DFT results

ordered Cd₀.₄Zn₀.₆S₀.₄Se₀.₆ (Imm2, #44) | r2SCAN meta-GGA | lattice constant a: 4.030 Å | length of lattice vector b: 4.049 Å | lattice parameter c: 28.99 Å | density: 5.068 g cm⁻³ | average nearest-neighbor distance: 2.463 Å | shortest bond length from S to its first coordination sphere: 2.368 Å